We ran TASK on a germanium vacancy close to the interface between SiO<sub>2</sub> and Si<sub>0.5</sub>Ge<sub>0.5</sub>(001) strained to the Si lattice constant (distance into Si<sub>0.5</sub>Ge<sub>0.5</sub> from interface 2: 2.0 Å, first coordination shell of 1 Ge and 3 Si) (remark: one site in one model; one charge is only metastable; a nearby site is lower; a lower state of another sort isn't counted; the defect moves or rebonds away from this site; includes a wider rearrangement of the stack; not converged with the cell's size; the same calculation in HSE06 missed its lab check) and found that its transition level above valence band of Si0.5Ge0.5 (-1/-2) is 0.75 eV.